Relaxed structures from a DFT study of an adlayer of CO on Al/Ru-terminated RuAl(110)

They can include metastable forms and reference structures, such as a clean host or a free molecule. Learned potentials proposed many of the starting structures, and made any amorphous part.

A slab (Al32C16O16Ru32), relaxed in rev-vdW-DF2 with the first 32 atoms held:
96
Lattice="10.3674 0 0 -3.4558 9.7744 0 0 0 22.5" pbc="T T F"
Ru 0.864 1.222 6
Al 3.456 1.222 6
Ru 6.048 1.222 6
Al 8.639 1.222 6
Al 0 3.665 6
Ru 2.592 3.665 6
Al 5.184 3.665 6
Ru 7.776 3.665 6
Ru -0.864 6.109 6
Al 1.728 6.109 6
Ru 4.32 6.109 6
Al 6.912 6.109 6
Al -1.728 8.553 6
Ru 0.864 8.553 6
Al 3.456 8.553 6
Ru 6.048 8.553 6
Al 0 0 8.116
Ru 2.592 0 8.116
Al 5.184 0 8.116
Ru 7.776 0 8.116
Ru -0.864 2.444 8.116
Al 1.728 2.444 8.116
Ru 4.32 2.444 8.116
Al 6.912 2.444 8.116
Al -1.728 4.887 8.116
Ru 0.864 4.887 8.116
Al 3.456 4.887 8.116
Ru 6.048 4.887 8.116
Ru -2.592 7.331 8.116
Al 0 7.331 8.116
Ru 2.592 7.331 8.116
Al 5.184 7.331 8.116
Al 3.458 1.221 10.161
Al 8.642 1.221 10.162
Al 0.003 3.664 10.161
Al 5.186 3.664 10.161
Al 1.73 6.108 10.161
Al 6.914 6.108 10.161
Al -1.725 8.551 10.161
Al 3.458 8.551 10.161
Ru 0.875 1.215 10.295
Ru 6.059 1.215 10.295
Ru 2.603 3.659 10.295
Ru 7.787 3.659 10.294
Ru -0.853 6.102 10.295
Ru 4.331 6.102 10.295
Ru 0.875 8.546 10.295
Ru 6.059 8.546 10.295
Al 5.142 0.031 12.192
Al 10.326 0.031 12.192
Al 1.687 2.475 12.192
Al 6.87 2.475 12.192
Al 3.414 4.918 12.192
Al 8.598 4.918 12.192
Al -0.041 7.362 12.192
Al 5.142 7.362 12.192
Ru -0.855 2.44 12.677
Ru 4.329 2.44 12.676
Ru 0.873 4.884 12.678
Ru 6.057 4.883 12.678
Ru -2.582 7.327 12.676
Ru 2.601 7.327 12.677
Ru -0.855 9.771 12.678
Ru 4.329 9.771 12.677
C 2.735 1.738 13.905
C 7.919 1.737 13.906
C -0.72 4.181 13.906
C 4.463 4.181 13.905
C 1.008 6.625 13.906
C 6.191 6.625 13.905
C -2.448 9.069 13.905
C 2.735 9.069 13.906
C -0.085 1.898 14.346
C 5.099 1.899 14.345
C 1.643 4.342 14.347
C 6.827 4.342 14.347
C -1.812 6.786 14.345
C 3.371 6.786 14.346
C -0.085 9.229 14.347
C 5.099 9.229 14.347
O 2.583 1.845 15.077
O 7.768 1.844 15.077
O -0.873 4.287 15.077
O 4.311 4.288 15.077
O 0.856 6.732 15.077
O 6.04 6.731 15.077
O -2.601 9.175 15.077
O 2.583 9.175 15.077
O 0.079 1.783 15.473
O 5.263 1.783 15.473
O 1.807 4.227 15.474
O 6.991 4.226 15.474
O -1.648 6.67 15.473
O 3.536 6.67 15.473
O 0.079 9.114 15.474
O 5.263 9.113 15.474

A slab (Al32C16O16Ru32), relaxed in rev-vdW-DF2 with the first 32 atoms held:
96
Lattice="10.3674 0 0 -3.4558 9.7744 0 0 0 22.5" pbc="T T F"
Ru 0.864 1.222 6
Al 3.456 1.222 6
Ru 6.048 1.222 6
Al 8.639 1.222 6
Al 0 3.665 6
Ru 2.592 3.665 6
Al 5.184 3.665 6
Ru 7.776 3.665 6
Ru -0.864 6.109 6
Al 1.728 6.109 6
Ru 4.32 6.109 6
Al 6.912 6.109 6
Al -1.728 8.553 6
Ru 0.864 8.553 6
Al 3.456 8.553 6
Ru 6.048 8.553 6
Al 0 0 8.116
Ru 2.592 0 8.116
Al 5.184 0 8.116
Ru 7.776 0 8.116
Ru -0.864 2.444 8.116
Al 1.728 2.444 8.116
Ru 4.32 2.444 8.116
Al 6.912 2.444 8.116
Al -1.728 4.887 8.116
Ru 0.864 4.887 8.116
Al 3.456 4.887 8.116
Ru 6.048 4.887 8.116
Ru -2.592 7.331 8.116
Al 0 7.331 8.116
Ru 2.592 7.331 8.116
Al 5.184 7.331 8.116
Al 3.455 1.226 10.165
Al 8.641 1.217 10.165
Al 0.005 3.663 10.165
Al 5.186 3.672 10.166
Al 1.743 6.117 10.175
Al 6.914 6.11 10.179
Al -1.739 8.547 10.175
Al 3.457 8.553 10.179
Ru 0.865 1.219 10.286
Ru 6.043 1.225 10.286
Ru 2.595 3.672 10.286
Ru 7.784 3.666 10.286
Ru -0.849 6.105 10.262
Ru 4.331 6.126 10.312
Ru 6.04 8.538 10.312
Ru 0.853 8.561 10.262
Al 1.735 2.444 12.199
Al 6.919 2.443 12.203
Al -1.704 4.897 12.2
Al 3.477 4.889 12.21
Al 0.005 7.332 12.188
Al 1.718 9.765 12.2
Al 6.904 9.773 12.209
Al 5.19 7.33 12.315
Ru 7.76 0.04 12.585
Ru 4.312 2.436 12.596
Ru -0.843 2.459 12.596
Ru 0.876 4.896 12.589
Ru 6.076 4.853 12.585
Ru -2.548 7.331 12.576
Ru 2.558 7.338 12.576
Ru -0.865 9.773 12.59
C 1.44 0.071 14.131
C 6.639 0.078 14.143
C 0.278 2.372 14.149
C 5.456 2.35 14.139
C 2.057 4.847 14.114
C 7.221 4.83 14.13
C 3.928 7.272 14.073
C 6.473 7.41 14.082
C 5.429 9.718 14.146
C 3.218 2.543 14.164
C 8.408 2.56 14.154
C -0.19 5.008 14.171
C 4.975 4.966 14.16
C -1.551 7.237 14.185
C 1.579 7.449 14.193
C 0.229 9.68 14.158
O 2.282 4.927 15.248
O 3.961 7.339 15.241
O 6.432 7.345 15.248
O 3.924 0 15.285
O 9.112 0.027 15.276
O 5.694 2.436 15.268
O 0.515 2.463 15.278
O 2.985 2.458 15.293
O 8.172 2.477 15.283
O -0.427 4.919 15.299
O 4.751 4.886 15.29
O 7.443 4.922 15.262
O -1.261 7.331 15.297
O 1.29 7.359 15.306
O -2.243 9.767 15.264
O 2.964 9.764 15.276

A slab (Al32C16O16Ru32), relaxed in rev-vdW-DF2 with the first 32 atoms held:
96
Lattice="10.3674 0 0 -3.4558 9.7744 0 0 0 22.5" pbc="T T F"
Ru 0.864 1.222 6
Al 3.456 1.222 6
Ru 6.048 1.222 6
Al 8.639 1.222 6
Al 0 3.665 6
Ru 2.592 3.665 6
Al 5.184 3.665 6
Ru 7.776 3.665 6
Ru -0.864 6.109 6
Al 1.728 6.109 6
Ru 4.32 6.109 6
Al 6.912 6.109 6
Al -1.728 8.553 6
Ru 0.864 8.553 6
Al 3.456 8.553 6
Ru 6.048 8.553 6
Al 0 0 8.116
Ru 2.592 0 8.116
Al 5.184 0 8.116
Ru 7.776 0 8.116
Ru -0.864 2.444 8.116
Al 1.728 2.444 8.116
Ru 4.32 2.444 8.116
Al 6.912 2.444 8.116
Al -1.728 4.887 8.116
Ru 0.864 4.887 8.116
Al 3.456 4.887 8.116
Ru 6.048 4.887 8.116
Ru -2.592 7.331 8.116
Al 0 7.331 8.116
Ru 2.592 7.331 8.116
Al 5.184 7.331 8.116
Al 3.469 1.23 10.175
Al 8.64 1.223 10.179
Al -0.013 3.659 10.175
Al 5.184 3.666 10.179
Al 1.725 6.113 10.165
Al 6.912 6.104 10.166
Al -1.724 8.55 10.165
Al 3.456 8.559 10.166
Ru 0.877 1.216 10.262
Ru 6.057 1.239 10.313
Ru 2.58 3.673 10.262
Ru 7.767 3.651 10.313
Ru -0.864 6.105 10.287
Ru 4.314 6.112 10.286
Ru 0.865 8.559 10.287
Ru 6.055 8.552 10.286
Al 0.016 0.011 12.2
Al 5.198 0.003 12.211
Al 1.729 2.445 12.188
Al 3.442 4.878 12.2
Al 8.628 4.887 12.211
Al 0.001 7.332 12.199
Al 5.185 7.332 12.203
Al 6.913 2.444 12.314
Ru 2.598 0.008 12.589
Ru -0.823 2.442 12.578
Ru 4.282 2.45 12.578
Ru 0.861 4.884 12.589
Ru 6.028 4.926 12.587
Ru -2.577 7.345 12.595
Ru 2.579 7.322 12.595
Ru 4.342 9.741 12.585
C 5.64 2.383 14.079
C 8.19 2.521 14.081
C 7.153 4.831 14.148
C -0.299 4.95 14.126
C 4.909 4.966 14.145
C 3.711 7.233 14.145
C 6.665 7.447 14.148
C 0.31 9.727 14.122
C 5.47 9.714 14.139
C 1.519 0.113 14.164
C 6.681 0.074 14.151
C 0.167 2.344 14.19
C 3.296 2.559 14.191
C 1.947 4.789 14.161
C -1.465 7.252 14.154
C 1.474 7.425 14.157
O 5.679 2.452 15.246
O 8.149 2.457 15.247
O 1.278 0.023 15.291
O 3.988 0.034 15.255
O 9.146 0.032 15.271
O 0.456 2.437 15.303
O 3.006 2.469 15.304
O -0.521 4.873 15.26
O 2.188 4.884 15.287
O 4.687 4.878 15.277
O 7.379 4.917 15.278
O -1.23 7.342 15.283
O 1.24 7.34 15.286
O 3.948 7.32 15.274
O 6.429 7.365 15.278
O 2.999 9.768 15.281
